Task: estimate the HISS result for oxygen vacancy near the a-HfO2/a-In2O3 interface (3.7 Å into the amorphous In2O3 from interface 1, at a site bonded to 3 In) (remark: one site in one model; the glass itself may hold the carrier; a lower structure may be missing; the same calculation in HSE06 missed its lab check).
Answer: +2/0 CTL referenced to the VBM of amorphous In2O3 2.65 eV

Q: What does r²SCAN give for the F-43m phase of GaSb with Be-for-Ga substitution at 6.25% of the Ga positions (doping level 1.1×10²¹ cm⁻³) (periodic array of neutral dopants, at the undoped r2SCAN+rVV10 lattice, no spin-orbit coupling) (remark: not checked against measurements)?
A: The ε_v − ε_F is 0.380 eV and the conduction band minimum relative to the Fermi level is 0.970 eV.